First-principles data

bare W(110) surface, ordered monolayer of the thiol C6HF5S (R-SH → RS* + ½ H2, R = pentafluorophenyl), 4.04 molecules/nm², 2 per cell by optB88-vdW on rev-vdW-DF2 geometries (remark: not checked against measurements; noisy by about 0.05 eV) -> work function of the bare surface 5.07 eV
a bilayer of HfSSe (Se-Hf-S from the bottom) on HfSSe (S-Hf-Se from the bottom) in AbC AcB stacking, sites lettered from the bottom, anions in capitals by rev-vdW-DF2 (remark: not checked against measurements) -> potential step (top vacuum minus bottom vacuum) 84.7 mV, in-plane rigid-layer mode frequency 13.0 cm⁻¹, ω_LBM (rigid layers) 28.9 cm⁻¹, V_top − V_bottom (mean electrostatic potential at each layer's atoms) 71.0 mV
TaN(001)/a-Al2O3/TaN(001) (+4.8 O/nm²), added O atom (bonded to 1 Ta at 1.77 Å and 1 Al at 1.91 Å with an angle of 168°; 2.0 Å into the amorphous Al2O3 from the electrode's outer plane) at interstitial O (2.0 Å into the amorphous Al2O3 from the electrode's outer plane) in a stack by LAK ΔSCF on r²SCAN geometries (remark: atoms' shifts narrowly missed their lab check; one small model of the interface; the stack has a lower, rebuilt form; includes a wider rearrangement of the stack; atoms move off their sites; the shift's zero is unsure by a few tenths of an eV) -> ΔBE(O 1s) vs. the defect-free a-Al2O3 average at 3–5.5 Å from the metal -1.66 eV
otherwise uncovered (10-10) surface of AlN, reaction GaCl3(g) + NH2* → NH(GaCl2)* + HCl(g) (exchange with a surface group; the two bonds swap partners) at a surface Al atom, H on an adjacent N, 1.23 nm² surface cell by rev-vdW-DF2//r²SCAN+rVV10 (remark: not checked against measurements; the products lie above the transition state; the reference surface relaxed to a lower form; the saddle covers only part of the step; the surface rearranged as it relaxed) -> energy barrier measured from the adsorbed state 2.21 eV, transition state energy with respect to the isolated reactants -1.26 eV, overall energy barrier including desorption (largest rise from any state to a later one) 2.80 eV
Si(100)-(2×1)-H phase with all dimers doubly occupied as H–Si–Si–H, band of the skeletal bend at CH bonded to two C and Si (mixed with the skeletal bend at CH bonded to two C; the higher in wavenumber of 2 such; one mode per cell) at the reacting site after the step Si-H* + CoCp2 → Si-C5H5* + CoH(C5H5), A_cell = 1.2 nm² by r²SCAN+rVV10 (remark: the product may have lower forms) -> harmonic frequency ω 843 cm⁻¹
amorphous In-Ga oxide (In:Ga = 1:1), O atom (bonded to 1 In and 2 Ga; 2.89 Å from the defect) at interstitial H (charge -1; as a hydroxyl; nearest metals In at 2.4 Å, Ga at 2.4 Å, Ga at 2.5 Å, Ga at 2.8 Å and Ga at 3.1 Å) by LAK on r²SCAN geometries (remark: such values missed their lab check; a learned potential made the glass; it may ionize in a larger cell; metals trap two of the electrons, and in HSE06 such forms are almost never as stable as charge +1) -> ¹⁷O C_Q 3.93 MHz
hydrogen transfer from adsorbed CH3CH2CHC to the Si-terminated HfSi(210) surface (b < c < a setting) to form adsorbed CH3CHCHC by rev-vdW-DF2 -> carbon-hydrogen distance in the activated complex (bond being broken) 1.63 angstrom, TS imaginary mode frequency with a frozen slab (absolute value) 860 cm⁻¹, net Bader charge on the adsorbate in the activated complex -1.72 e, ZPE difference between transition state and initial state -0.13 eV
zinc-blende Ge0.5Si0.5 (space group F-43m, no. 216), interstitial Au atom (Au_i), ordered host, 1×10²⁰ defects per cm³ in charge state +1, at 300 K, within the RTA, excluding free-carrier scattering by r²SCAN + T-matrix and Boltzmann transport (remark: this method missed its lab check on dopants that give free carriers; may not be converged in the phonon mesh; the real, disordered material conducts heat much less well; rough, as an atom is too loosely held to be harmonic) -> frequency up to which the spectral thermal conductivity integrates to 50% of κ_lat 2.1 THz, MFP below which phonons contribute 50% of the lattice thermal conductivity 74 nm
an extra C atom in amorphous Ru37Ta37N26, mean over cells, no tunneling by RPBE + harmonic transition-state theory on rescaled r²SCAN geometries and vibrations (remark: not checked against measurements; an unconverged hop may be higher; a cell of the glass isn't fully settled; the settled glass's own saddles weren't calculated, which makes the barrier unsure; for H in metallic glasses such barriers are mostly above the measured ones; a learned potential made the glass; may be off by several orders of magnitude) -> lg(D/(m²·s⁻¹)) at 25 °C -38.8, lg(D/(m²·s⁻¹)) at 100 °C -32.3, lg(D/(m²·s⁻¹)) at 400 °C -20.7
bilayer of GaSe-type Ga2SSe (S-Ga-Ga-Se from the bottom) on ZrS2 in AbC CaaC stacking, sites labeled bottom to top, uppercase for anions and lowercase for cations, strained to the same lattice parameter by HSE06-D3(BJ) on r²SCAN+rVV10 geometries (remark: not checked against measurements; sensitive to the layer spacing, which this method didn't relax) -> energy relative to AbC AbbA stacking 109.36 meV per unit cell
amorphous HfO2 surface at a coverage of 6.7 OH per nm², surface O atom (bonded to H and Hf, and to Al of the adsorbate; donating an H bond to O; level with the adsorbate-free surface's top heavy atom) beside reacted Al(NMe2)3 (turned into C6H19AlN3 (with H from the slab, on Hf and O)), θ = 0.84 nm⁻² by r²SCAN on r²SCAN+rVV10 geometries (remark: one small patch, and a learned potential made the glass; other products may be lower) -> ground-state Bader charge of O -1.49 e, Bader atomic charge q(O) in the core-hole final state, hole charge counted -0.86 e
α-cristobalite SiO2(101) slab terminated by 4.9 single Si–OH groups per nm² of surface, etch step (*NH)SiF3 + HF(g) → *NH2 + SiF4(g) (HF breaking the last Si-N back bond), 1.63 nm² slab model by HSE06-D3(BJ)//r²SCAN+rVV10 (remark: r2SCAN+rVV10 missed its lab check on barriers; the reference surface relaxed to a lower form; the saddle covers only part of the step) -> activation energy Ea with respect to the adsorbed reactant state 0.93 eV, barrier height relative to the separated reactants 0.37 eV, energy barrier for the reverse reaction, starting from an intermediate 1.07 eV
the gas-phase dissociative ionization e⁻ + ScCl3(thf) → ScCl3⁺ + THF + 2 e⁻, thf: tetrahydrofuran by B2GP-PLYP-D3(BJ)//ωB97X-D3(BJ) (remark: not checked against measurements) -> thermodynamic energy threshold E_thr at 0 K 12.73 eV
hydroxylated wurtzite ZnO(0001) with a bridging OH density of 5.6 × 10¹⁴ cm⁻², C atom (in C8H21N2Sn; bonded to 3 H and C; one of 3 alike) of the adsorbed product of the step O-H* + Sn(tBu)(NMe2)3 → O-Sn(tBu)(NMe2)2* + HNMe2, θ = 0.92 nm⁻² by HSE06 ΔSCF on r²SCAN+rVV10 geometries (remark: not checked against measurements; the slab has an unscreened polarization field; the product may have lower forms) -> core-level C 1s binding-energy shift (relative to C bonded to 3 H and C in gaseous Sn(tBu)(NMe2)3) -2.00 eV
Ge_Cu substitution at the CSL Σ5 (310)[001] symmetric tilt boundary in θ CuAl2, Cu substitutional site, 2.0 Å off the boundary plane, 1 solute/0.91 nm² by r²SCAN (remark: not checked against measurements) -> E_seg vs. substitutional solute in bulk CuAl2 (E_seg < 0: segregation favored) -0.11 eV
β-ZrF4(100) decorated with a single ZrF4 unit, ligand transfer F* + HBr → Br* + HF, which hands Br to the added Zr atom (originally bonded to 6 F), A = 1.54 nm² per surface cell by rev-vdW-DF2//r²SCAN+rVV10 (remark: not checked against measurements) -> relative energy of the most stable bound configuration found, referenced to the separated reactants -0.46 eV, reaction energy from the strongest-bound state located to the separated products 0.76 eV
monoclinic ZrO2 (space group P21/c), Ag on Zr's site, net spin 1 μB at charge -2 and 0 μB at charge -3 by HISS (remark: the host also self-traps holes; such values missed their lab check) -> vertical emission energy for radiative capture of a hole by the defect in charge state -3 2.10 eV, vertical photoionisation energy for hole release from charge state -2 4.72 eV
Al monomer on Cu(110) by transition-state theory on PBEsol with r²SCAN+rVV10's prefactor (remark: the same calculation in r2SCAN+rVV10 missed its lab check on barriers) -> single-path hopping rate in the second most favourable direction at 25 °C 3.4e-07 s⁻¹, single-path hopping rate in the second most favourable direction at 100 °C 0.0025 s⁻¹, single-path hopping rate in the second most favourable direction at 250 °C 65 s⁻¹, single-path hopping rate in the second most favourable direction at 400 °C 18000 s⁻¹
amorphous gallium-zinc oxide (1:2 Ga:Zn), Zn atom (bonded to 4 O; 3.45 Å from the defect) at interstitial H (charge +1; as a hydroxyl; nearest metals Zn at 2.4 Å, Zn at 2.4 Å, Zn at 2.4 Å, Ga at 2.6 Å and Zn at 2.8 Å) by LAK on r²SCAN geometries (remark: such values missed their lab check; a learned potential made the glass; includes a lasting rearrangement of the glass; the sign means little, as η is near 1) -> ⁶⁷Zn NQCC (C_Q) 11.1 MHz
ordered Mg0.25Zn0.75Se (space group P-43m, no. 215), substitutional Ge impurity at the Se site (Ge_Se), chemically ordered alloy by r²SCAN (remark: a lower state may be missing; the spin is unsure) -> number of singly occupied orbitals in the +4 charge state 0.0
slab of Ge(111) whose top-layer atoms are each capped with one H, etch step (*Ge)SiHF2 → *GeF + SiHF(g) (SiHF leaving), 1.25 nm² slab model by r²SCAN+rVV10 (remark: the saddle covers only part of the step; the saddle may be that of another motion) -> Ge-F distance at the transition state (a bond that the reaction forms) 1.91 Å, scissile Si–F bond length in the transition structure 1.91 angstrom, scissile Si–Ge bond length in the transition structure 3.54 angstrom
bare Mo(110) surface, ordered monolayer of the phosphonic acid C6H2F5O3P (R-PO(OH)2 → RPO3H* + ½ H2, R = pentafluorophenyl), 2.86 molecules/nm², 1 per cell by optB88-vdW on rev-vdW-DF2 geometries (remark: not checked against measurements) -> reaction energy per molecule relative to the uncoated surface and gas-phase molecules (negative = favorable) -3.21 eV
a Si dangling bond (backed by three O) with P in place of the Si near the interface of SiO2 on Si0.75Ge0.25(001) strained to Si, 3.6 Å into the amorphous SiO2 from interface 2 by HISS (remark: one site in one model; not checked against measurements) -> passivation reaction energy (negative if exothermic) exchanging atoms with black P and Si (Fermi level at mid-gap of Si0.75Ge0.25) 1.01 eV
defect complex V_In + 3 H near the heterointerface of an amorphous HfO2 film on amorphous In2O3, at a depth of 3.0 Å in amorphous In2O3 from interface 1 by HSE (remark: one site in one model; the glass itself may hold the carrier; this method missed its lab check) -> +2/0 trap level above the valence band edge of amorphous In2O3 1.42 eV